With GGA-PBEsol, we obtain for an iodine-on-tellurium substitution (site 2 of 4) in a sheet of BiSbSeTe2 (1 out of 8) (remark: doubtful) a work function of 4.21 eV.
Calculations on a free-standing 2D crystal of S2Se2SnZr [Pm] (2 layers thick) with DFT-LDA (remark: doubtful) yield a work function of 6.28 eV.